First-principles data

## surface reaction (CH₃)₃CNH_ads → (CH₃)₃CN_ads + H_ads on single-crystal Mo(111)
harmonic transition-state theory on r²SCAN+rVV10//rev-vdW-DF2 results
remark: the same calculation in rev-vdW-DF2 missed its lab check on barriers
log10 of the forward rate coefficient in s⁻¹ at 200 °C: 4.3
log10 of the forward rate coefficient in s⁻¹ at 300 °C: 5.9
log10 of the forward rate coefficient in s⁻¹ at 400 °C: 7.1
log10 of the backward rate constant in site⁻¹ s⁻¹ at 300 °C and unit coverages: 2.7

## splitting of RuH₂(PF₃)* into co-products RuH₂* and PF₃* on the (0001) face of ruthenium
harmonic transition-state theory on optB88-vdW//rev-vdW-DF2 results
remark: the same calculation in rev-vdW-DF2 missed its lab check on barriers; an earlier saddle may be higher
log10 of the forward rate coefficient in s⁻¹ at 200 °C: 10.6
log10 of the forward rate coefficient in s⁻¹ at 300 °C: 10.9
log10 of the forward rate coefficient in s⁻¹ at 400 °C: 11.1
log10 of the backward rate constant in site⁻¹ s⁻¹ at 300 °C and unit coverages: 7.6

## cyclo[CH(SiI₃)CHCHCHCH]* → Cp* + SiI₃* (* = adsorbed) on Si-terminated tetragonal MoSi₂(112)
harmonic transition-state theory on optB88-vdW//rev-vdW-DF2 results
remark: the same calculation in rev-vdW-DF2 missed its lab check on barriers
log10 of the forward rate coefficient in s⁻¹ at 200 °C: 2.2
log10 of the forward rate coefficient in s⁻¹ at 300 °C: 4.3
log10 of the forward rate coefficient in s⁻¹ at 400 °C: 5.8
common logarithm of the reaction probability per molecule striking the surface from the gas at 300 °C: 0.0

## the reaction HfCpN* → HfN* + (Cp)* on Hf/N-terminated HfN(100)
harmonic transition-state theory on optB88-vdW//rev-vdW-DF2 results
remark: the same calculation in rev-vdW-DF2 missed its lab check on barriers; the program warned about an electronic state; DFT didn't follow the whole path
log10 of the forward rate coefficient in s⁻¹ at 200 °C: 4.3
log10 of the forward rate coefficient in s⁻¹ at 300 °C: 5.8
log10 of the forward rate coefficient in s⁻¹ at 400 °C: 6.8
log10 of the backward rate constant in site⁻¹ s⁻¹ at 300 °C and unit coverages: 9.0

## step in which adsorbed NH₂ and adsorbed O react to give adsorbed NH and adsorbed OH on Co/Si-terminated CoSi(100)
harmonic transition-state theory on rev-vdW-DF2 results
remark: this method missed its lab check on barriers
log10 of the forward rate constant in s⁻¹ at 200 °C, per site at unit coverages: 2.5
log10 of the forward rate constant in s⁻¹ at 300 °C, per site at unit coverages: 4.3
log10 of the forward rate constant in s⁻¹ at 400 °C, per site at unit coverages: 5.6
log10 of the backward rate constant in site⁻¹ s⁻¹ at 300 °C and unit coverages: 7.5

## reaction Mo((CH3)3CN)(NH)* → Mo((CH3)3CN)* + NH* on Mo/N-terminated β-Mo2N(001)
harmonic transition-state theory on r²SCAN+rVV10//rev-vdW-DF2 results
remark: the same calculation in rev-vdW-DF2 missed its lab check on barriers; the program warned about an electronic state
log10 of the forward rate coefficient in s⁻¹ at 200 °C: -4.0
log10 of the forward rate coefficient in s⁻¹ at 300 °C: -1.0
log10 of the forward rate coefficient in s⁻¹ at 400 °C: 1.1
log10 of the backward rate constant in site⁻¹ s⁻¹ at 300 °C and unit coverages: 8.3

## dissociation of adsorbed SiI₂ into adsorbed SiI and adsorbed I on the Ru/Si-terminated (110) surface of CsCl-type RuSi
harmonic transition-state theory on RPBE//rev-vdW-DF2 results
log10 of the forward rate coefficient in s⁻¹ at 200 °C: 13.0
log10 of the forward rate coefficient in s⁻¹ at 300 °C: 13.1
log10 of the forward rate coefficient in s⁻¹ at 400 °C: 13.1
log10 of the backward rate constant in site⁻¹ s⁻¹ at 300 °C and unit coverages: 7.4
common logarithm of the reaction probability per molecule striking the surface from the gas at 300 °C: 0.0

## the reaction CH2NH* → CH2N* + H* on Al/Sc-terminated Al3Sc(111)
harmonic transition-state theory on RPBE//rev-vdW-DF2 results
log10 of the forward rate coefficient in s⁻¹ at 200 °C: 0.0
log10 of the forward rate coefficient in s⁻¹ at 300 °C: 2.3
log10 of the forward rate coefficient in s⁻¹ at 400 °C: 4.0
log10 of the backward rate constant in site⁻¹ s⁻¹ at 300 °C and unit coverages: 1.6
common logarithm of the reaction probability per molecule striking the surface from the gas at 300 °C: -4.2